Computed values

[r²SCAN] Hf2Ti4In2C (Immm, No. 71): mean Bader atomic volume of hafnium = 18.5 Å³, mean Bader atomic volume of titanium = 13.1 Å³, mean Bader atomic volume of indium = 27.8 Å³, mean Bader atomic volume of carbon = 14.1 Å³
[r²SCAN] Hf4CuGaC2 (P-6m2, No. 187): mean Bader atomic volume of hafnium = 13.5 Å³, mean Bader atomic volume of copper = 20.8 Å³, mean Bader atomic volume of gallium = 23.6 Å³, mean Bader atomic volume of carbon = 13.8 Å³
[r²SCAN] Mg5In4Al (P4/mmm): mean Bader atomic volume of magnesium = 7.6 Å³, mean Bader atomic volume of indium = 37.3 Å³, mean Bader atomic volume of aluminum = 33.1 Å³
[r²SCAN] YCu2GaAl (P4/nmm, No. 129): mean Bader atomic volume of yttrium = 15.9 Å³, mean Bader atomic volume of copper = 19.9 Å³, mean Bader atomic volume of gallium = 18.0 Å³, mean Bader atomic volume of aluminum = 10.9 Å³
[r²SCAN] NaNd2OsO6 (P2_1/c, No. 14): mean Bader atomic volume of sodium = 7.0 Å³, mean Bader atomic volume of neodymium = 16.4 Å³, mean Bader atomic volume of osmium = 10.5 Å³, mean Bader atomic volume of oxygen = 13.3 Å³
[r2SCAN+rVV10] C12H12CdO6 (C222_1, No. 20): mean Bader atomic volume of cadmium = 15.9 Å³, mean Bader atomic volume of hydrogen = 4.6 Å³, mean Bader atomic volume of carbon = 10.0 Å³, mean Bader atomic volume of oxygen = 16.8 Å³
[r²SCAN] La2NiCu3Sb4 (P-4m2, No. 115): mean Bader atomic volume of lanthanum = 23.2 Å³, mean Bader atomic volume of nickel = 15.9 Å³, mean Bader atomic volume of copper = 15.4 Å³, mean Bader atomic volume of antimony = 26.6 Å³
[r²SCAN] Pt12Cu3Al (P4/mmm, No. 123): mean Bader atomic volume of platinum = 16.5 Å³, mean Bader atomic volume of copper = 9.9 Å³, mean Bader atomic volume of aluminum = 4.8 Å³
[r2SCAN+rVV10] Na3NpPu2Se6 (C2/m): mean Bader atomic volume of sodium = 9.6 Å³, mean Bader atomic volume of neptunium = 21.9 Å³, mean Bader atomic volume of plutonium = 21.6 Å³, mean Bader atomic volume of selenium = 37.3 Å³
[r²SCAN] Ba3HfF10 (Cmcm, No. 63): mean Bader atomic volume of barium = 23.5 Å³, mean Bader atomic volume of hafnium = 9.3 Å³, mean Bader atomic volume of fluorine = 14.1 Å³
[r2SCAN+U+rVV10] Mn3I7Br (P3m1, No. 156): mean Bader atomic volume of manganese = 12.7 Å³, mean Bader atomic volume of iodine = 42.1 Å³, mean Bader atomic volume of bromine = 34.0 Å³
[r2SCAN+rVV10] PtBr3 (R-3): mean Bader atomic volume of platinum = 17.8 Å³, mean Bader atomic volume of bromine = 29.9 Å³